compound  space group  system  expt.  theory  remark  result
PtSi (platinum silicide)  #129  -  -  MS2  -  mean density of states in a window of roughly ±0.2 eV centred on EF 0.122 states/eV per atom
Na2LaYO4 (sodium lanthanum yttrium oxide)  #12  -1% [100] uniaxial strain  -  DFT (PBEsol)  -  conduction-band effective mass 0.45 mₑ
Fe2Au3Ni3 intermetallic  #47  -  -  PET-OMat-S (machine-learned potential)  -  modulus of rigidity (Hill average) 43.90 GPa; VRH Young's modulus 120.8 GPa
ZnIn5 intermetallic  #155  -  -  MACE-MPA-0 (machine-learned potential)  -  ΔEf 0.06 eV/atom
Sn2Ge2SeTe3  #8  -3% [001] uniaxial strain  -  TPSS  doubtful: the gap is so narrow that the bands may be inverted  hole effective mass (harmonic mean over directions) 0.212 mₑ
MgCd2S2Se  #44  -  -  DFT (PBE)  -  computed bandgap 1.49 eV
Li2Y2Mn3O10 (lithium yttrium manganese oxide)  #139  -  -  DFT (r2SCAN)  -  largest local spin magnetic moment μ_spin 2.820 μ_B
MgZn  R-3m  -  MgZn (phase not stated): formation enthalpy = -4 kcal/mol (298 K)  DFT (r2SCAN)  doubtful: it includes the strain energy of another functional's geometry  ΔEf 0.04 eV/atom
CrReO6 (chromium rhenium oxide)  #99  -  -  PET-OMAD-S (machine-learned potential)  -  lowest optical phonon frequency at Γ (imaginary shown as negative) -69.05 cm^-1
Fe2CoNiB2  Pma2  -  -  DFT (PBEsol)  -  mean density of states in a window of roughly ±0.4 eV centred on EF 0.915 states/eV per atom; spin polarization near the Fermi level -27.91 %; largest local spin magnetic moment μ_spin 1.710 μ_B
TiTaMo intermetallic  #74  shear strain of +3.6% between the [100] and [001] directions  -  EAM (force field)  -  strain energy 5.941 meV per atom; τ 2.986 GPa
Sn3Se5S  -  2D sheet, biaxially strained in plane by -1%  -  hybrid DFT (HSE06)  doubtful: the step to a band edge, which was taken from another method's bands, may not hold here  computed direct band gap 1.924 eV
Cd2SnMgO4 (cadmium tin magnesium oxide)  #99  -  -  DFT (PBE)  -  atomic volume 15.3 A^3/atom
BaSn3O4 (barium tin oxide)  #8  -  -  r2SCAN+rVV10  doubtful: it includes the strain energy of another functional's geometry  ΔEf -1.68 eV/atom
ZnBi2SnO6 (zinc bismuth tin oxide)  #146  -  -  DFT (PBE)  -  ΔEf -1.25 eV/atom
SnBrI  -  sheet  -  DFT (PBEsol)  doubtful  ionization potential (IP) 5.98 eV
V2WMoS8 (vanadium tungsten molybdenum sulfide)  #25  biaxially strained by +0.8% in the (010) plane  -  PBE+D3(BJ)  -  computed bandgap 0.00 eV
Hf2Zr3O10 (hafnium zirconium oxide)  #166  -  -  DFT (r2SCAN)  -  atomic volume 10.8 A^3/atom
Ti2NbVO8 (titanium niobium vanadium oxide)  #12  pressure: 3 GPa  -  DFT (PBE)  -  atomic volume 10.8 A^3/atom
MgO (magnesium oxide)  #166  (0001) biaxial strain, ε∥ = +1.5%, ε⊥ = 0  -  rigid-ion Morse (force field)  -  strain energy 5.170 meV per atom; average in-plane stress (tensile positive) 5.557 GPa
In2SeS  -  sheet, +1.5% biaxial strain in its plane  -  PBE+D4  -  computed direct band gap 1.581 eV
MoW2N3  I4/mmm  at 6 GPa  -  DFT (PBE)  -  atomic volume 10.2 A^3/atom
AlB3N4  Imm2  at 1 GPa  -  DFT (LDA)  doubtful  hole effective mass (harmonic mean over directions) 1.121 mₑ
TiPbO2S  #99  -  -  hybrid DFT (HSE06)  -  computed bandgap 1.61 eV